Calculated properties

the aqueous equilibrium [SnF5(H2O)]⁻ + F⁻ ⇌ [SnF6]²⁻ + H2O by PBE0-D3(BJ)/SMD//B3LYP-D4 with no outer waters (remark: the same calculation in ωB97M-V/SMD missed its lab check; the method's mean absolute error on like measurements is 8.8 log units) → common logarithm of the equilibrium binding constant at 25 °C 17.4
the aqueous equilibrium [Au(H2O)2]⁺ + NO3⁻ ⇌ [Au(NO3)(H2O)] + H2O, ligand, in any protonation state: nitrate by ωB97M-V/SMD//B3LYP-D4 with 12 explicit outer waters plus a DLPNO-CCSD(T) correction found without them (remark: the same calculation in ωB97M-V/SMD missed its lab check; the method's mean absolute error on like measurements is 2.3 log units) → common logarithm of the equilibrium binding constant at 25 °C 1.6
complex formation equilibrium NH₃ + [VO(H₂O)₅]²⁺ ⇌ [VO(NH₃)(H₂O)₄]²⁺ + H₂O in aqueous medium by ωB97M-V/SMD//B3LYP-D4 with no outer waters (remark: this method missed its lab check; the method's mean absolute error on like measurements is 8.1 log units) → common logarithm of the equilibrium binding constant at 25 °C 6.5, standard reaction Gibbs energy at 25 °C -37.0 kJ mol⁻¹
[Fe(H₂O)₆]³⁺(aq) + C₃H₄N₂(aq) ⇌ [Fe(C₃H₄N₂)(H₂O)₅]³⁺(aq) + H₂O, ligand, in any protonation state: imidazole by r2SCAN-D4/SMD//B3LYP-D4 with no outer waters (remark: the same calculation in ωB97M-V/SMD missed its lab check; the method's mean absolute error on like measurements is 8.8 log units) → common logarithm of the equilibrium binding constant at 25 °C 5.9
the aqueous equilibrium [Ga(H2O)6]³⁺ + CH3S⁻ ⇌ [Ga(CH3S)(H2O)5]²⁺ + H2O, ligand, in any protonation state: methanethiolate by PBE0-D3(BJ)/SMD//B3LYP-D4 with no outer waters (remark: the same calculation in ωB97M-V/SMD missed its lab check; the method's mean absolute error on like measurements is 8.8 log units) → common logarithm of the equilibrium binding constant at 25 °C 23.1
[Ru(H₂O)₆]³⁺(aq) + S₂O₃²⁻(aq) ⇌ [Ru(S₂O₃)(H₂O)₅]⁺(aq) + H₂O, ligand, in any protonation state: thiosulfate by r2SCAN-D4/SMD//B3LYP-D4 with no outer waters (remark: the same calculation in ωB97M-V/SMD missed its lab check; the method's mean absolute error on like measurements is 8.8 log units) → common logarithm of the equilibrium binding constant at 25 °C 34.3
ligand-exchange equilibrium [In(H₂O)₆]³⁺ + C₅HF₆O₂⁻ ⇄ [In(C₅HF₆O₂)(H₂O)₄]²⁺ + 2 H₂O in aqueous medium, ligand, in any protonation state: hexafluoroacetylacetonate by ωB97M-V/SMD//B3LYP-D4 with no outer waters (remark: this method missed its lab check; the method's mean absolute error on like measurements is 8.1 log units) → common logarithm of the equilibrium binding constant at 25 °C 7.8, standard reaction Gibbs energy at 25 °C -44.4 kJ mol⁻¹
the aqueous equilibrium [Co(H2O)6]²⁺ + C5H5N ⇌ [Co(C5H5N)(H2O)5]²⁺ + H2O, ligand, in any protonation state: pyridine by r2SCAN-D4/SMD//B3LYP-D4 with no outer waters (remark: the same calculation in ωB97M-V/SMD missed its lab check; the method's mean absolute error on like measurements is 8.8 log units) → common logarithm of the equilibrium binding constant at 25 °C 2.3
reaction [FeF(H₂O)₅]²⁺(aq) + F⁻(aq) ⇌ [FeF₂(H₂O)₄]⁺(aq) + H₂O by PBE0-D3(BJ)/SMD//B3LYP-D4 with no outer waters (remark: the same calculation in ωB97M-V/SMD missed its lab check; the method's mean absolute error on like measurements is 8.8 log units) → common logarithm of the equilibrium binding constant at 25 °C 22.7
the aqueous equilibrium [Co(NH3)2(H2O)4]³⁺ + NH3 ⇌ [Co(NH3)3(H2O)3]³⁺ + H2O by r2SCAN-D4/SMD//B3LYP-D4 with 12 explicit outer waters (remark: the same calculation in ωB97M-V/SMD missed its lab check; the method's mean absolute error on like measurements is 1.9 log units; a species may have a lower form) → common logarithm of the equilibrium binding constant at 25 °C 6.5
reaction of [Pt(H₂O)₄]²⁺ with C₂O₄²⁻ in water to give [Pt(C₂O₄)(H₂O)₂] and 2 H₂O, ligand, in any protonation state: oxalate by PBE0-D3(BJ)/SMD//B3LYP-D4 with 12 explicit outer waters (remark: the same calculation in ωB97M-V/SMD missed its lab check; the method's mean absolute error on like measurements is 2.2 log units) → common logarithm of the equilibrium binding constant at 25 °C 11.2
the aqueous equilibrium [Ru(H2O)6]³⁺ + C3H6NO2⁻ ⇌ [Ru(C3H6NO2)(H2O)4]²⁺ + 2 H2O, ligand, in any protonation state: L-alaninate by PBE0-D3(BJ)/SMD//B3LYP-D4 with no outer waters (remark: the same calculation in ωB97M-V/SMD missed its lab check; the method's mean absolute error on like measurements is 8.8 log units) → common logarithm of the equilibrium binding constant at 25 °C 31.1